compound & symmetry & theory & wavenumber of the highest-lying longitudinal polar phonon [cm-1] \\
\hline
CaP2O6 & P2_1/c & r2SCAN & 1315 \\
MnSe2O6 & P2_1/c & r²SCAN+U and HSE06 & 824 \\
AuBS2 & C2/c & r²SCAN and r²SCAN+rVV10 & 730 \\
VScO3 & R-3 & r²SCAN+U and HSE06 & 729 \\
BaSrMgAs2 & Cmc21 & r²SCAN and r²SCAN+rVV10 & 287 \\
trirutile WV2O6 & - & PBEsol+U & 752 \\
Li2U3O15P2 & I4_1/amd & r2SCAN & 1089 \\
HfPtSr2O6 & C2/m & r2SCAN & 764 \\